First-principles data

## Co2Au5Si in Pbam
PET-OMat-S (machine-learned potential) results
remark: without LO-TO splitting
highest phonon wavenumber at q = 0 (without LO–TO splitting): 395 cm-1

## Sr2LiAgIn4Pb2 in Amm2
r2SCAN+SOC results
ΔE_f: -0.43 eV/atom

## Lu4AuCu2Ga in R-3m, on the lattice of Sc4AuCu2Ga
SOGGA results
density of states within about 0.2 eV of the Fermi energy: 0.598 states/eV per atom

## Pb2Cu2ZnO2S2 in I4/mmm
HSE06 results
calculated energy gap: 1.42 eV

## MoSeTe in P-3m1
r2SCAN+D3(BJ) results
volume per atom: 22.8 Å³/atom

## Pd4In in Imma
PBEsol results
ΔE_f: -0.30 eV/atom

## PdAu4Ag3 in I4/mmm, +2.4% biaxial strain in the (001) plane
PBEsol results
density of states within about 0.2 eV of the Fermi energy: 0.295 states/eV per atom
strain energy E_s: 4.900 meV atom⁻¹
direction-averaged in-plane stress σ_ip (positive for tension): 1.774 GPa

## Cu2PbSeS2 in Cc
PET-OMAD-S (machine-learned potential) results
modulus of rigidity (Hill average): 13.10 GPa
aggregate Young's modulus Y (VRH): 36.73 GPa
ν_H: 0.401
polycrystalline longitudinal sound velocity: 3.606 km/s
aggregate shear-wave velocity V_S: 1.464 km/s
Debye temperature Θ_D from the average sound velocity: 177.2 K

## Y2CoIn8 in P4/mmm, on the lattice of Sc2CoIn8
r2SCAN results
average nearest-neighbor distance: 2.927 Å
average distance from the Y site to its 12 nearest neighbors: 3.172 Å

## Ta3W5 in R32
r2SCAN results
reflectance at 589 nm: 61.80 %
refractive index n (λ = 193 nm): 2.122
extinction coefficient κ (λ = 193 nm): 2.806

## TaRh in Pmma
HSE06 results
volume per atom: 15.5 Å³/atom

## C7H9NO2Se in P1, +2.4% uniaxial strain along [001]
HSEsol results
calculated lowest direct bandgap: 5.166 eV